Computed values

hybrid DFT (HSE06) predicts that the W–Ba complex (WHf–BaHf) in monoclinic HfO2 in P21/c, no. 14 (charge +1, spin 1/2, about C1 symmetry, nucleus: O with 3 Hf at 2.05 to 2.12 Å, 2.65 Å from the atom with the most spin) (remark: a lower, rearranged state exists) has a PAW-sphere p spin population of the atom of 0.020 electrons.